| formula | symmetry | case | method | nuclear quadrupole coupling constant (NQCC) of gallium-69 [MHz] | Voronoi spin population of the atom [electrons] |
|---|---|---|---|---|---|
| wurtzite GaN | P63mc | N on Ga's site, charge +3, spin 1/2, about Cs symmetry, nucleus: Ga with 4 N at 1.93 to 1.95 Å, 1.95 Å from the atom with the most spin | DD-PBE0 on HSE06 geometries | 13.1 | -0.001 |